DFT results

compound, space group, system, method, remark, result
"Cl loss from SiCl₂I* to give SiClI* and Cl* on Si-terminated C49-TiSi₂(021) (a axis shortest, b axis longest)", -, -, rev-vdW-DF2, "this method missed its lab check; the surface itself rearranges; a bond is so stretched that an adsorbate may be little more than its pieces; the barrier may be far too high, as the path may not begin at the reactant's lowest pose", activation barrier from the adsorbed reactant 0.57 eV
fluorine transfer from adsorbed SiF₃ to the Si-terminated (10-11) surface of hexagonal MoSi₂ to form adsorbed SiF₂, -, -, harmonic transition-state theory on r²SCAN+rVV10//rev-vdW-DF2, the same calculation in rev-vdW-DF2 missed its lab check on barriers, "log10 of the forward rate constant in s⁻¹ (200 °C) 11.9; log10 of the forward rate constant in s⁻¹ (300 °C) 12.0; log10 of the forward rate constant in s⁻¹ (400 °C) 12.0; log10 of the backward rate constant in s⁻¹ (300 °C, per site at unit coverages) 11.7"
α-quartz SiO2(10-10) with 7.6 vicinal silanols per nm², -, "C atom (in C3H9Si; bonded to 3 H and Si; one of 3 alike) of the adsorbed product of the step O-H* + SiMe3(NMe2) → O-SiMe3* + HNMe2, coverage 0.76 × 10¹⁴ cm⁻²", r²SCAN ΔSCF on r²SCAN+rVV10 geometries, not checked against measurements; the product may have lower forms, core-level C 1s binding-energy shift (relative to C bonded to 3 H and Si in gaseous SiMe3(NMe2)) -0.20 eV; initial-state part of the C 1s shift (relative to C bonded to 3 H and Si in gaseous SiMe3(NMe2)) 0.47 eV; final-state (screening) part of the C 1s shift (relative to C bonded to 3 H and Si in gaseous SiMe3(NMe2)) -0.67 eV
cubic RuAl (ruthenium monoaluminide), Pm-3m, "ledge along [1-10] on the (110)-oriented surface, (3 3 -1) vicinal model, 8.9 Å terrace width, non-reconstructed one-layer step, energetically preferred edge termination in PBEsol halfway between the chemical potential limits, 7-coordinate Al as its lowest-coordinated atom, aluminum surplus of 0.5 atoms per edge repeat referenced to crystal and terraces", LDA on rescaled PBEsol geometries, the same calculation in r2SCAN+rVV10 missed its lab check; not converged with the slab's thickness or the k-mesh, "step formation energy per period (chemical potentials midway between the pure elements' limits) 119 meV; step formation energy per length (chemical potentials midway between the pure elements' limits) 28.4 meV/Å; step formation energy per period (Ru-rich, at pure Ru's chemical potential) 433 meV; step formation energy per period (Al-rich, at pure Al's chemical potential) -195 meV"
single W atom on freestanding 1H-WSe₂ monolayer with an Se divacancy formed by removing the top and bottom Se atoms of one column, -, -, r²SCAN+rVV10, this method missed its lab check, "binding energy (at its deepest site, against the free atom, positive if bound) 5.01 eV; energy relative to the free atom (at the transition state for passing through) -3.16 eV; energy relative to bulk W (at its deepest site) 3.35 eV; energy relative to bulk W (at the transition state for passing through) 5.20 eV; energy relative to an adatom on the pristine sheet (at its deepest site) -3.83 eV; energy relative to an adatom on the pristine sheet (at the transition state for passing through) -1.98 eV"
amorphous Si3N4 with 4.3 NH2 and 4.3 NH per nm², -, "reaction [C2H3O2]* + Ru(dmbd)(CO)3 → [C2H3O2]Ru(dmbd)(CO)2* + CO (Ru(dmbd)(CO)3 = tricarbonyl(2,3-dimethylbutadiene)ruthenium) at a full inhibitor layer of acetic acid (bound by AcOH + NH2* → C2H3O2* + NH3; 4.3 per nm²), 1.16 nm² cell", r²SCAN+rVV10, not checked against measurements; a spectator ligand has slipped on or left its metal; its edge-sharing tetrahedra may be unusually reactive; one patch of a glass that a learned potential made; the slab has a lower form, reaction energy (from the separated reactants to the separated products) 1.24 eV
amorphous-phase Ga₂O₃, -, "O atom (bonded to 3 Ga; 3.21 Å from the defect) at an O vacancy (charge 0; the missing O was bonded to 3 Ga; nearest metals Ga at 1.5 Å, Ga at 1.6 Å, Ga at 2.5 Å, Ga at 3.3 Å and Ga at 3.3 Å)", DFT-r2SCAN, such values missed their lab check; a learned potential made the glass, quadrupole coupling C_Q of ¹⁷O 3.92 MHz; field-gradient asymmetry η 0.68
"layer-ordered Sc-substituted AlN (layered hexagonal, no buckling allowed, 25 cation% Sc in total, all in alternate basal planes)", -, "no external stress, supercell composition Al₃₆Sc₁₂N₄₈", r²SCAN+rVV10, -, lattice constant a 3.400 Å; lattice constant c 4.250 Å
[RuO₂F(OH)(H₂O)] = [RuO₂F(OH)₂]⁻ + H⁺ in aqueous solution, -, -, LC-ωPBE-D3(BJ)/SMD//B3LYP-D4 with no outer waters and a literature proton hydration energy, "the same calculation in ωB97M-V/SMD missed its lab check; the method's mean absolute error on like measurements is 4.1 log units; a closed shell was kept, though an open one is lower", pKa at 25 °C 4.2
clean (0001) surface of ruthenium, -, "surface Ru atom (bonded to H and 9 Ru; level with the adsorbate-free surface's top heavy atom) beside intact adsorbed NEt3, coverage 0.99 × 10¹⁴ cm⁻²", RPBE ΔSCF on r²SCAN+rVV10 geometries, "its lab check passed, but had no case like this", "core-level Ru 3d5/2 binding energy (from the Fermi level, calibrated to one measured line) 279.66 eV; core-level Ru 3d5/2 binding-energy shift (relative to the substrate's own line) -0.34 eV"
CuCp adsorbed on Cu(111), -, -, rev-vdW-DF2, this method missed its lab check, "formation energy (against Cu(s), CH4(g) and H2(g)) 5.83 eV"
gas-phase reaction SnF4 + NH3 → SnF3(NH2) + HF, -, -, transition-state theory on r²SCAN-D4//PBE0-D3(BJ), not checked against measurements; the saddle lies below the separated products; the reactants first form a complex; the barrier from the reactants' complex may be much higher, log10 of the rate per molecule in s⁻¹ under 100 Pa of the co-reactant (200 °C) 4.3; log10 of the rate per molecule in s⁻¹ under 100 Pa of the co-reactant (300 °C) 4.1; log10 of the rate per molecule in s⁻¹ under 100 Pa of the co-reactant (400 °C) 3.9
amorphous In-Ga oxide (In:Ga = 1:1), -, "O atom (bonded to 2 In and 1 Ga; 3.51 Å from the defect) at interstitial H (charge +1; as a hydroxyl; nearest metals In at 2.7 Å, In at 2.7 Å, Ga at 2.8 Å, In at 2.8 Å and In at 2.9 Å)", DFT-r2SCAN, such values missed their lab check; a learned potential made the glass; includes a lasting rearrangement of the glass, quadrupole coupling C_Q of ¹⁷O 5.39 MHz; field-gradient asymmetry η 0.13
H adatom on a freestanding GaS monolayer, -, -, DFT-HSE06, the same atoms are lower as another defect; one charge is never the lowest in HSE06 (negative U); such values missed their lab check, transition level above valence band (+1/0) 2.14 eV; transition level below conduction band (+1/0) 1.10 eV; transition level relative to the vacuum level (+1/0) -4.63 eV; transition level above valence band (0/-1) 2.05 eV; transition level below conduction band (0/-1) 1.18 eV; transition level relative to the vacuum level (0/-1) -4.72 eV
amorphous Si4O5N2, -, "reaction Si-O + NH3 → Si-NH2 + H-O of one molecule with one Si-O bond, at one 1.65 Å bond picked for a low transition state, with the attacked Si bonded to 2 O and 2 N, and the leaving O to 2 Si at an angle of 91° to the bond", transition-state theory on r²SCAN+rVV10, not checked against measurements; a learned potential made the glass; may be several orders of magnitude too high; no tunnelling or back reaction, "log10 of the rate constant in s⁻¹ (once the molecule is beside the bond, 25 °C) 5.2; log10 of the rate per bond in s⁻¹ (in equilibrium with the gas at 1 bar, 25 °C) 0.6"
"MeSH adsorbed on bare CoSi2(111), ending in a Si-Co-Si trilayer", -, associative (non-dissociative) adsorption at 0.91 nm⁻², vdW-DF2, -, shortest bond from adsorbate S to surface Co 2.39 Å
fragmentation of gaseous GaH(OH) into GaH and OH⁻ upon electron capture, -, -, PBE0-D3(BJ)//ωB97X-D3(BJ), not checked against measurements, thermochemical threshold energy at 0 K 1.33 eV
amorphous Al2O3 with 7.2 OH per nm², -, "reaction Mo(CO)6 → Mo(CO)5* + CO at a full inhibitor layer of acetylacetone (enol) (bound by Hacac + OH* → C5H7O2* + H2O; 3.6 per nm²), less one molecule per cell,, 1.11 nm² cell, gas at 10 Pa", transition-state theory on HSE06-D3(BJ)//r²SCAN+rVV10, not checked against measurements; one patch of a glass that a learned potential made; the slab has a lower form; with estimated vibrations, "log10 of the net rate per site in s⁻¹, ignoring competing reactions (150 °C) -15.4; log10 of the net rate per site in s⁻¹, ignoring competing reactions (250 °C) -12.3; log10 of the net rate per site in s⁻¹, ignoring competing reactions (350 °C) -10.2"
amorphous-phase InGaZnO₄, -, "H atom (of a hydroxyl; nearest O at 0.980 and 2.10 Å; its O has Zn at 1.98 Å (which has 4 O), In at 2.20 Å (6 O), In at 2.46 Å (6 O)) at interstitial H (charge +1; as a hydroxyl; nearest metals Zn at 2.4 Å, In at 2.7 Å, In at 2.9 Å, Zn at 2.9 Å and In at 2.9 Å)", LAK on r²SCAN geometries, "such values missed their lab check, which had only other elements; a learned potential made the glass; includes a lasting rearrangement of the glass", quadrupole coupling C_Q of ²H 0.252 MHz; field-gradient asymmetry η 0.01
otherwise H-covered Si(110), -, "reaction SiH3Cl(g) → SiH2Cl* + H* (dissociative adsorption) at two top atoms that surface each other across a trough (bare Si and bare Si), 1.25 nm² cell", rev-vdW-DF2//r²SCAN+rVV10, not checked against measurements, adsorption energy before reaction (negative if bound) -0.25 eV; reaction energy (from the separated reactants to the product) -2.41 eV
gas-phase dissociative ionization e⁻ + SiCl4(NHMe2) → SiCl3(NHMe2) + Cl⁺ + 2 e⁻, -, -, r²SCAN-D4//ωB97X-D3(BJ), not checked against measurements, thermochemical threshold energy at 0 K 17.09 eV
reaction RuOF₂(g) + e⁻ → RuF₂⁺(g) + O⁻(g) + e⁻, -, -, CCSD(T)//ωB97X-D3(BJ), not checked against measurements; some of this molecule's thresholds have a large triples correction, thermochemical threshold energy at 0 K 13.37 eV
gas-phase dissociative ionization e⁻ + CH2NH2 → CH2=NH⁺ + H + 2 e⁻, -, parent molecule: aminomethyl radical, r²SCAN-D4//ωB97X-D3(BJ), not checked against measurements, thermochemical threshold energy at 0 K 11.41 eV
4H-carborundum, P6₃mc, "Al-O pair (Al_Si–Oᵢ), 4H polytype, charge 0, spin 1/2, on the quasi-cubic site of Si, about Cs symmetry, nucleus: Si with 4 C at 1.87 to 1.89 Å, 4.48 Å from the atom with the most spin, mean of 2 alike", r²SCAN on HSE06 geometries, the isotropic part lacks core polarization, isotropic ²⁹Si hyperfine coupling a -11.6 MHz; axial ²⁹Si hyperfine coupling b (A∥ = a + 2b) -1.54 MHz
a 4-atom Rh cluster on bare wurtzite ZnO(10-10), -, "lowest form found, unreacted with the surface", r²SCAN+rVV10, this method missed its lab check; its magnetic state differs between methods, binding energy per atom against isolated adatoms (positive if bound) 1.27 eV; energy to detach one atom as an isolated adatom 1.58 eV; energy per atom relative to the bulk metal 2.17 eV; binding energy per atom against free atoms (positive if bound) 3.61 eV
gaseous IrF(CO), -, name: carbonylfluoroiridium, ωB97M-V//ωB97X-D3(BJ), "the singlet is spin-contaminated, so the true gap is probably about twice this", electronic energy of the singlet relative to the triplet 0.21 eV
vitreous Si₂N₂O, -, one He atom, transition-state theory on PBE0-D3(BJ) on r²SCAN+rVV10 geometries, not checked against measurements; a learned potential made the glass; uncertain by an order of magnitude or more; a real film may be far more permeable, "log10 of the permeability in mol/(m s Pa) (dilute gas, 25 °C, median over 5 cells) -29.0; log10 of the permeability in mol/(m s Pa) (dilute gas, 200 °C, median over 5 cells) -23.3; log10 of the permeability in mol/(m s Pa) (dilute gas, 400 °C, median over 5 cells) -20.4; log10 of the permeability in mol/(m s Pa) (dilute gas, 900 °C, median over 5 cells) -17.4"
gas-phase reaction InH2(SiMe3) → InH + SiHMe3, -, -, CCSD(T)//PBE0-D3(BJ), not checked against measurements, activation enthalpy at 298 K (one step) 118.7 kJ/mol
polar o-phase (Pca21) Hf₀.₅Zr₀.₅O₂ (001) film with 6 layers of metal ions and vacuum on both sides, -, "polar axis c, Hf and Zr in alternate planes, 1×2 cell, with 2 × (OH⁻ added on the positive face and H⁺ added on the negative face), doped with 1 Ti for Hf per 53 Å² cell, dopants in the outermost cation layer at the polarization's negative face", PBEsol on r²SCAN+rVV10 geometries, not checked against measurements; sensitive to the arrangement of H, change on doping in the vacuum-level step (polarization's positive face minus polarization's negative face) -1.26 eV
gas-phase reaction e + ZrCl₃(NH₂) → NH₂⁺ + ZrCl₃ + 2e, -, -, r²SCAN-D4//ωB97X-D3(BJ), not checked against measurements, thermochemical threshold energy at 0 K 15.20 eV
Hf + Ta system (two neutral atoms in free space), -, "lowest state found, E(AB) − E(A) − E(B)", scalar-relativistic LDA, not checked against measurements, interaction energy (0.4 Å apart) 9967.7 eV; interaction energy (0.45 Å apart) 6935.3 eV; interaction energy (0.5 Å apart) 4885.2 eV; interaction energy (0.6 Å apart) 2488.3 eV; interaction energy (0.7 Å apart) 1325.0 eV; interaction energy (0.8 Å apart) 743.2 eV
non-crystalline In-Ga oxide of metal composition In:Ga = 1:5, -, "Ga atom (neighbours O at 1.85, 1.86, 1.88 and 1.90 Å; nearest metal Ga at 2.77 Å; 3.15 Å from the defect) at an O vacancy (charge +2; the missing O was bonded to 3 Ga; nearest metals Ga at 2.1 Å, Ga at 2.6 Å, Ga at 2.7 Å, Ga at 3.1 Å and Ga at 3.4 Å)", LAK ΔSCF on r²SCAN geometries, "not checked against measurements; a learned potential made the glass; includes a lasting rearrangement of the glass; without the cell's charged background, about 0.2 eV higher per unit of positive charge", core-level Ga 2p binding-energy shift (relative to its element's mean in the defect-free film) 0.54 eV